Calculated properties

PBEsol predicts that substitutional Li on the Co site (Li_Co) in γ′-TaCo₃ (1 out of 24) has a density of states within about 0.4 eV of the Fermi energy of 1.085 states/eV per atom.